{"formula": "SrPd₂SiP", "sg": "I4mm, #107", "xc": "r2SCAN meta-GGA", "remark": "without LO-TO splitting", "maximum zone-center phonon frequency (no LO-TO splitting) [cm⁻¹]": 351}